Simulation summary

[SCAN] C40 NbSi2 (P6222), Sc substituting for Nb, 11.1% Sc: density of states within about 0.4 eV of the Fermi level = 0.278 states/eV per atom
[rev-vdW-DF2] EuGe2-type barium disilicide, W_Ba, 1 in 9: density of states within about 0.4 eV of the Fermi level = 0.441 states/eV per atom
[MS0] LaPtAuAl5 (Imm2, no. 44), Lu_La, 1 in 4: density of states within about 0.4 eV of the Fermi level = 0.305 states/eV per atom
[PBEsol] SrPtIn (P213, no. 198): density of states within about 0.4 eV of the Fermi level = 0.496 states/eV per atom, shear modulus (Hill average) = 12.90 GPa, Young's modulus (Hill average) = 35.74 GPa, elastic constant C11 = 71.21 GPa, elastic constant C12 = 42.68 GPa, elastic constant C44 = 12.06 GPa
[r²SCAN] Ta2Mo2C3 (P-1), neutral Ta vacancy, 28-atom cell: density of states within about 0.4 eV of the Fermi level = 0.347 states/eV per atom
[r²SCAN] V3SiGe5 (C2, no. 5): density of states within about 0.4 eV of the Fermi level = 0.481 states/eV per atom, energy of mixing from VSi2 and VGe2 in the P6222 structure = 16.79 meV/atom
[PBEsol] Co5Ag3 (P1), Cd substituting for Ag (next to 6 Ag and 6 Co), 1 in 12: density of states within about 0.4 eV of the Fermi level = 1.098 states/eV per atom, spin polarisation near the Fermi level = -70.90 %, net spin moment of the cell = 33.33 μB, largest spin moment on one atom = 1.755 μB
[MS-B86bl] SrMgPd2Ga (I-4m2, no. 119), Zn_Ga, 1 in 5: density of states within about 0.4 eV of the Fermi level = 0.431 states/eV per atom
[PBEsol] Ba2Ga7Sn (C222, no. 21), Ge_Ga (site 3 of 5), 1 in 21: density of states within about 0.4 eV of the Fermi level = 0.291 states/eV per atom
[r²SCAN] SrPtGa3 (C2/c, no. 15): density of states within about 0.4 eV of the Fermi level = 0.318 states/eV per atom
[PBEsol] Hf3TaRu2 (P4/mmm), neutral Hf vacancy (8-fold site), 24-atom cell: density of states within about 0.4 eV of the Fermi level = 0.760 states/eV per atom
[MS-PBEl] MgFe2 (Fd-3m): density of states within about 0.4 eV of the Fermi level = 0.880 states/eV per atom, spin polarisation near the Fermi level = -21.84 %, largest spin moment on one atom = 2.103 μB